First-principles data

r2SCAN+rVV10 predicts that Cs2LiCl3 (Cmcm) has a formation energy of -2.26 eV/atom.